DFT results

Formula	Symmetry	Method	Result
Na2Pa2O5Cl2	I4/mmm	r2SCAN shifted to the HSE06 gap	n(E ⊥ c) at 589 nm 1.85; c-axis refractive index at 589 nm 1.83
Rb2TeS4	C2/m	r2SCAN+rVV10 shifted to the HSE06 gap	refractive index at 589 nm nearly parallel to a* 2.22; real part of the refractive index for E ∥ b at 589 nm 3.03; n at 589 nm along the indicatrix axis 7° from the crystallographic c axis 3.25
V12MnGa3	Pmmm	DFT (r2SCAN)	atomic volume 13.3 Å³/atom
Ag2Ni3Cl8	C2/m	r2SCAN+U	net magnetization 0.00 Bohr magnetons per atom
Mn2TaSe4	P-1	DFT (r2SCAN)	ρλ along the worst axis 625 ×10⁻¹⁶ Ω m²; spin polarization of the current 100 %
Ca2InMoO6	P2_1/c	hybrid DFT (HSE06)	calculated bandgap 1.92 eV
AuSnF6	P-1	hybrid DFT (HSE06)	calculated lowest direct bandgap 3.17 eV; calculated SOC-corrected band gap 2.98 eV
Ti4Ru5Al	P4/mmm	DFT (r2SCAN)	average QTAIM atomic volume of Ti 9.0 Å3; average QTAIM atomic volume of Ru 20.0 Å3; average QTAIM atomic volume of Al 5.8 Å3